DFT results

Q: What does r2SCAN give for Zr<sub>2</sub>Sm<sub>2</sub>O<sub>5</sub>S<sub>2</sub> in I4/mmm, tetragonal?
A: The bulk modulus is 137 GPa.

Q: What does r2SCAN give for Sn<sub>3</sub>Pt<sub>2</sub>NiHf<sub>3</sub> in Imm2, orthorhombic?
A: The bulk modulus is 147 GPa.

Q: What does r2SCAN give for AgPd3S4 in Cmmm?
A: The bulk modulus is 95 GPa.

Task: estimate the r2SCAN result for pyrochlore Pt<sub>2</sub>Y<sub>2</sub>O<sub>7</sub>.
Answer: bulk modulus 212 GPa

Task: estimate the r²SCAN+rVV10 result for Sn(BF4)F in P21.
Answer: bulk modulus 23 GPa

Task: estimate the r²SCAN+rVV10 result for Hf5Sn7O24 in Pmmm.
Answer: bulk modulus 220 GPa

Task: estimate the r2SCAN result for Ti<sub>2</sub>BN in Cmcm, orthorhombic.
Answer: bulk modulus 241 GPa

Q: What does r²SCAN+U give for V<sub>3</sub>Ba<sub>5</sub>O<sub>13</sub> in P6<sub>3</sub>/m, hexagonal?
A: The bulk modulus is 64 GPa.

Q: What does r2SCAN give for Sc<sub>2</sub>SeS<sub>2</sub> in Immm, orthorhombic?
A: The bulk modulus is 61 GPa.

Task: estimate the r2SCAN result for Ca<sub>2</sub>LiSi<sub>3</sub> in Fmmm, orthorhombic.
Answer: bulk modulus 52 GPa

Q: What does r2SCAN give for B2 ScAl in Pm-3m?
A: The bulk modulus is 82 GPa.

Task: estimate the r²SCAN+rVV10 result for Cd<sub>3</sub>Te<sub>2</sub>Br<sub>2</sub> in P-4m2, tetragonal.
Answer: bulk modulus 25 GPa